compound, case, functional, remark, IR intensity per cell from the dynamic dipole normal to the surface [km/mol]
"dimerized Si(100) slab (2×1 reconstruction, one terminal H per dimer atom)", "band of the rock of BH2 bonded to B (mixed with the wag of H bonded to two B; one mode per cell) at the reacting site after the step Si-H* + B2H6 → Si-B2H5* + H2, 1.2 nm² cell", PBEsol, not checked against measurements; the product may have lower forms, 0.3